Simulation summary

Compound & Space group & Case & Functional & Remark & Result \\
\hline
an isolated pair of neutral Be and Pb atoms & - & lowest electronic state found & scalar-relativistic r2SCAN & - & energy of the second-lowest electron configuration found relative to the lowest at r = 2.2 Å 0.85 eV \\
a-In–Ga–Zn–O with cation ratio In:Ga:Zn = 5:1:3 & - & O atom (neighbours Zn at 1.91 Å (which has 4 O), In at 2.07 Å (5 O), In at 2.18 Å (6 O); 2.35 Å from the defect) at an O vacancy holding one H (charge +1; as H on metal; the missing O was bonded to 2 In, 1 Ga and 1 Zn; nearest metals In at 2.0 Å, In at 2.2 Å, Zn at 2.5 Å, Ga at 2.8 Å and Zn at 3.6 Å) & r2SCAN meta-GGA & such values missed their lab check; a learned potential made the glass; the structure isn't a minimum in HSE06 & electric quadrupole coupling constant C_Q of the O-17 nucleus 3.28 MHz; EFG asymmetry parameter η 0.84 \\
conversion of SiF$_{3}$(CH$_{3}$) and HF to CH$_{4}$ and SiF$_{4}$ in an aqueous medium & - & pure water as a continuum only, non-dissociated solutes at 1 mol/L & LC-ωPBE-D3(BJ)/SMD//B3LYP-D4 & checked against only a few measurements; the continuum hydrates HF too weakly & Gibbs free energy of reaction at 25 °C -85.7 kJ mol⁻¹ \\
SiO$_{2}$(101) surface (α-cristobalite) bearing 4.9 OH/nm² as single silanols & - & reaction O-Hf(NEt2)3* + H2O → O-Hf(NEt2)2(OH)* + HNEt2 (co-reactant's ligand exchange; following O-H* + Hf(NEt2)4 → O-Hf(NEt2)3* + HNEt2; the grafted Hf is bonded to one O and one OH of the surface), cell cross-section 1.63 nm² parallel to the surface & r2SCAN+rVV10 & - & ΔE$_{ZPE}$ of the intrinsic activation barrier (adsorbed state → TS) 0.01 eV; zero-point vibrational energy (ZPVE) correction to the TS energy, relative to the separated reactants 0.10 eV; zero-point correction to E$_{ads}$ before reaction 0.09 eV; zero-point energy correction to the reaction energy from the separated reactants to the separated products 0.12 eV \\
a-Al$_{2}$O$_{3}$ (7.2 OH/nm²) & - & reaction O-H* + MoO2Br2 → O-MoO2Br* + HBr at a full inhibitor layer of acetylacetone (enol) (bound by Hacac + OH* → C5H7O2* + H2O; 3.6 per nm²), less one molecule per cell,, cell footprint 1.11 nm² & HSE06-D3(BJ)//r2SCAN+rVV10 & not checked against measurements; one patch of a glass that a learned potential made; the slab has a lower form & reaction energy from the separated reactants to the adsorbed products -0.89 eV; net reaction energy with reactants and products at infinite separation -0.83 eV \\
F/Si(100) at a coverage of 13.5 atoms/nm² (starting from the clean p(2×2) buckled-dimer surface) & - & one impact of a neutral 50 eV Ar atom, incident at 75° from the normal, on a line that passes 1.42 Å from F 0.9 Å above the top and 1.69 Å from F 0.3 Å above the top, slab at 0 K, depths below the host's highest atom, negative above it & r2SCAN molecular dynamics & one trajectory, not a mean & instantaneous projectile kinetic energy (t = 0.8 fs) 50.02 eV; instantaneous projectile kinetic energy (t = 5 fs) 50.03 eV; instantaneous projectile kinetic energy (t = 9.2 fs) 50.00 eV; instantaneous projectile kinetic energy (t = 13.4 fs) 49.80 eV; instantaneous projectile kinetic energy (t = 17.6 fs) 49.32 eV; instantaneous projectile kinetic energy (t = 21.8 fs) 49.00 eV \\
saddle point of the gas-phase CH$_{3}$CH$_{2}$OH + Si(OCH$_{3}$)(OSiH$_{3}$)$_{3}$ → Si(OH)(OSiH$_{3}$)$_{3}$ + CH$_{3}$CH$_{2}$OCH$_{3}$ reaction & - & singlet path; second reactant: a molecular model of a methoxy group; surface modeled: silica & ωB97X-D3(BJ) & - & distance between the C and O atoms of the bond being made 2.09 Å; Mayer's bond order for the nascent carbon-oxygen bond 0.37 \\
gaseous MoS & - & name: molybdenum monosulfide & PBE0-D3(BJ)//ωB97X-D3(BJ) & not checked against measurements & vertical ionisation energy (VIE) 7.46 eV; adiabatic ionization potential 7.44 eV; vertical electron affinity (VEA) 1.44 eV; adiabatic electron affinity E$_{ea}$ 1.54 eV; vertical detachment energy of the anion 1.59 eV \\
aqueous oxidation of the Si-Si bond of Si(OH)3-SiH3 (a cluster model of silicon) by H2O2 with H3O⁺ & - & 3 extra waters included explicitly, relative to the preassociated etchant at 1 M, multistep oxidation path & LC-ωPBE-D3(BJ)/SMD//B3LYP-D4 & this method missed its lab check & ΔG‡ at 25 °C (maximum rise in G from the reactants or any prior minimum) 107.2 kJ mol⁻¹; log10 of the per-bond transition state theory rate in s⁻¹ at 25 °C with 1 M preformed etchant complex -6.0 \\
fourth transition state in the aqueous cleavage of the Si-N bond of Si(NH2)3-N(SiH3)2 (a cluster model of silicon nitride) by HF with H3PO4 & - & 3 further explicit waters, etchant at 1 mol/L, its parts already together, associative path; at this point: H transfer & ωB97M-V/SMD//B3LYP-D4 & - & WBI(Si–N_leaving) 0.54; central Si atomic charge (IAO) 1.76 e; IAO charge q(N) of the leaving atom -1.20 e \\
Br–H bond scission of HBr* to Br* + H* over the Si termination of NbSi$_{2}$(10$\bar{1}$2) & - & - & harmonic transition-state theory on optB88-vdW//rev-vdW-DF2 & the same calculation in rev-vdW-DF2 missed its lab check on barriers; the saddle is mainly another motion than the bond's breaking & log10 of the forward rate constant in s⁻¹ at 200 °C 11.4; log10 of the forward rate constant in s⁻¹ at 300 °C 11.6; log10 of the forward rate constant in s⁻¹ at 400 °C 11.7; log10 of the reverse reaction rate per site in s⁻¹ at unit coverages and 300 °C -2.2; log10 of the reaction probability per gas-surface collision at 300 °C -0.6 \\
the aqueous equilibrium C4H8NO4⁺ ⇌ C4H7NO4 + H⁺ & - & ligand, in any protonation state: L-aspartate & PBE0-D3(BJ)/SMD//B3LYP-D4 with 12 explicit outer waters & the method's mean absolute error on like measurements is 1.6 log units & −log₁₀ K$_{a}$ (T = 25 °C) 1.6 \\
a-InGaZnO$_{4}$ & - & In atom (bonded to 5 O; to 6 O without the defect; 2.37 Å from the defect) at an O vacancy holding one H (charge -1; as H on metal; the missing O was bonded to 2 Ga and 1 Zn; nearest metals In at 2.0 Å, In at 2.1 Å, In at 2.4 Å, Ga at 2.8 Å and Ga at 3.5 Å) & LAK on r2SCAN geometries & such values missed their lab check, which had only other elements; a learned potential made the glass; it may ionize in a larger cell; metals trap two of the electrons, and in HSE06 such forms are almost never as stable as charge +1 & QCC C_Q for In-115 -343 MHz \\
N2H4 adsorbed on Ir(111) precovered with 7.8 NH per nm² & - & 1.03 nm² cell & RPBE//rev-vdW-DF2 & the same calculation in rev-vdW-DF2 missed its lab check on clean surfaces; the layer rearranges into a higher form than its reference, and a lower one may exist & chemisorption or physisorption energy (negative if bound) 0.25 eV; ΔE$_{ads}$ relative to the clean surface (positive = weaker adsorption) 0.99 eV \\
amorphous In-Ga-Zn oxide (In:Ga:Zn = 2:1:1) & - & Zn atom (bonded to 4 O at 1.86 to 2.11 Å), defect-free, quenched sample 3 & LAK on r2SCAN geometries & such values missed their lab check; a learned potential made the glass; the sign means little, as η is near 1 & ⁶⁷Zn NQCC (C_Q) -26.2 MHz \\
ZrHfO$_{4}$ & Pc, No. 7 & nearest-neighbor H$_{\mathrm{i}}$–Sc$_{\mathrm{Hf}}$ pair, polar orthorhombic phase, Hf and Zr in alternate (001) planes, charge +1, C1 symmetry, local vibrational mode: the 3rd highest of 3, a bend or wag of H across its bond to O & PBEsol at r2SCAN's lattice & may lie within the host's longitudinal optical band & harmonic wavenumber ν̃ 834 1/cm \\
AlN & P6$_{3}$mc, No. 186 & lattice N atom given an initial recoil energy, wurtzite phase, primary knock-on atom with 4 Al nearest neighbors, 192-atom simulation cell, T = 0 K, initial velocity toward one of them ~3° off the bond, 3° from the vector to a nearest neighbor and 71° from the c-axis, aimed 0.1 Å wide of the Al atom 1.9 Å ahead, one 39.1 eV recoil event & r2SCAN molecular dynamics & - & recoil atom kinetic energy after 293.92 fs 0.05 eV \\
process SiFClBrI(g) + e⁻ → SiClBrI(g) + F⁺(g) + 2e⁻ & - & - & r2SCAN-D4//ωB97X-D3(BJ) & not checked against measurements & thermodynamic energy threshold E$_{thr}$ at 0 K 23.73 eV \\
SiMe3(NMe2) adsorbed on fluorinated wurtzite ZnO(10-10), with 11.9 F per nm² & - & molecular adsorption, coverage 0.75 nm⁻² & rev-vdW-DF2//r2SCAN+rVV10 & not checked against measurements; the surface is metastable, as it has a lower form; a bond of the surface opens & E$_{slab}$+ads − E$_{slab}$ − E$_{ads}$,free -1.44 eV \\
gaseous TaCl4(NH2) & - & name: amidotetrachlorotantalum & ωB97M-V without VV10//ωB97X-D3(BJ) & - & dipole moment 2.26 D \\
adlayer of vtms on Cu(111) & - & 0.9 nm² cell, vtms: vinyltrimethylsilane, SiC5H12 & optB88-vdW//rev-vdW-DF2 & not checked against measurements; at best metastable in rev-vdW-DF2 & average binding energy per adsorbate at 3.3 per nm², with negative meaning bound -0.48 eV \\
dissociation of adsorbed SiF$_{2}$ into adsorbed SiF and an adsorbed F atom on Ni-terminated δ-Ni$_{2}$Si(100) (axes b < a < c) & - & - & optB88-vdW//rev-vdW-DF2 & not checked against measurements & reaction energy at infinite separation of the adsorbed species 0.54 eV \\
splitting of chemisorbed CHNH into adsorbed HCN and a hydrogen adatom on Al-terminated Al$_{3}$Ta(110) & - & - & optB88-vdW//rev-vdW-DF2 & not checked against measurements & reaction energy at infinite separation of the adsorbed species 0.51 eV \\
a-In–Ga–Zn–O with cation ratio In:Ga:Zn = 10:1:1 & - & O atom (bonded to 2 In and 1 Ga; 3.19 Å from the defect) at an O vacancy (charge 0; the missing O was bonded to 3 In; nearest metals In at 1.4 Å, In at 2.1 Å, In at 2.2 Å, In at 3.2 Å and In at 3.6 Å) & LAK on r2SCAN geometries & such values missed their lab check; a learned potential made the glass & electric quadrupole coupling constant C_Q of the O-17 nucleus 4.15 MHz \\